| Crystal | Functional | Nearest neighbours (Se–O) [Å] | Nearest neighbours (Cu–O) [Å] | Nearest neighbours (Cu–Cl) [Å] | Nearest neighbours (Pb–O) [Å] |
|---|---|---|---|---|---|
| allochalcoselite (PbCu6O2(SeO3)2Cl5) | r2SCAN+U+rVV10 | 1.69 | 1.89 | 2.10 | 2.40 |